{"compound": "Li2NbO6Ta", "space_group": "R-3", "system": "under +1.12% shear between [11-20] and [1-100]", "method": "HSE06@PBE", "calculated smallest direct gap [eV]": 4.830}
{"compound": "α-PbO", "space_group": "P4/nmm", "system": "-0.5% biaxial strain in the (001) plane", "method": "rev-vdW-DF2", "lowest zone-center optical phonon frequency (negative if imaginary) [cm^-1]": 81.93}
{"compound": "O3SrTi", "space_group": "R3m", "method": "PET-OMat-S (machine-learned potential)", "lowest zone-center optical phonon frequency (negative if imaginary) [cm^-1]": 104.0}
{"compound": "Ge2SbScTe5", "space_group": "P3m1", "system": "(0001) biaxial strain, ε = +1.5%", "method": "GGA-PBE", "hole effective mass (harmonic mean over directions) [m_0]": 0.129}
{"compound": "BiF6Tl3", "space_group": "Fm-3m", "method": "GGA-PBE", "hole effective mass (harmonic mean over directions) [m_0]": 0.402}
{"compound": "Cs2NiO2", "space_group": "I4/mmm", "system": "(001) biaxial strain, ε = -2.4%", "method": "HSEsol", "calculated band gap [eV]": 3.8}
{"compound": "CdMgS2", "space_group": "P3m1", "method": "GGA-PBE", "V/N [A^3/atom]": 25}
{"compound": "Bi2OS2", "system": "2D sheet", "method": "GGA-PBEsol", "electron affinity χ [eV]": 4.1}
{"compound": "Ge3Si3Y10", "space_group": "P-62m", "method": "GGA-PBEsol", "remark": "doubtful: the average over energy may be far from the value at the Fermi level itself, and can even change the other way", "N(E) within ~0.4 eV of EF [states/eV per atom]": 0.658}
{"compound": "Al2PSb", "space_group": "R3m", "method": "r2SCAN+rVV10", "V/N [A^3/atom]": 25}
{"compound": "AlAsGaSb", "space_group": "Pmm2", "method": "GGA-PBEsol", "a [Å]": 4.183, "unit-cell parameter b [Å]": 4.183, "length of lattice vector c [Å]": 5.897, "mass per unit volume [g/cm³]": 4.722, "average nearest-neighbor distance ⟨dNN⟩ [Å]": 2.526, "shortest center-to-vertex distance in the Sb coordination polyhedron [Å]": 2.614}
{"compound": "Ag3Mn", "space_group": "Cmmm", "method": "GGA-PBE", "remark": "not the ground state; doubtful: it includes the strain energy of another functional's geometry", "formation energy [eV/atom]": 0.2}
{"compound": "Co3NiSi8", "space_group": "Pmmm", "system": "(001) biaxial strain, ε = +2%", "method": "LDA", "remark": "doubtful: the average over energy may be far from the value at the Fermi level itself, and can even change the other way", "N(E) within ~0.4 eV of EF [states/eV per atom]": 0.281}
{"compound": "SbSc5Se9", "system": "2D sheet", "method": "PET-OMAD-S (machine-learned potential)", "formation energy [eV/atom]": -1.4}
{"compound": "GeSe8SiSn2", "space_group": "P-1", "system": "under 2 GPa pressure", "method": "GGA-PBEsol", "longest center-to-vertex distance in the Se coordination polyhedron [Å]": 2.973, "relative volume change [%]": -3.927}
{"compound": "Zn4S3O", "space_group": "P3m1", "system": "+2% biaxial strain in the (0001) plane, other dimensions held", "method": "PBE+D3(BJ)", "E(ε) − E(0) [meV/atom]": 8.072, "average in-plane stress (σxx + σyy)/2 (tensile > 0) [GPa]": 3.416}